ReGa3 (Cmcm) by DFT-r2SCAN -> calculated band gap 0.0 eV
ordered K0.5Li0.5NbO3 (P4mm) by HSE06+D3 -> calculated band gap 3.2 eV
Li2RaBaH6 (P4/mmm) by DD-r2SCANH with spin-orbit coupling -> calculated band gap 4.2 eV
ThIr2B2 (Fddd) by DFT-r2SCAN -> calculated band gap 0.0 eV
ZnIn2O2Cl4 (C2/m) by vdW-DF-cx -> calculated band gap 2.7 eV
BaCuScTe3 (Cmcm) by DFT-HSE06 -> calculated band gap 0.8 eV
NaSrSb (P4/nmm) by DFT-HSE06 -> calculated band gap 1.6 eV
ThRu2Be3 (P6/mmm) by DFT-r2SCAN -> calculated band gap 0.0 eV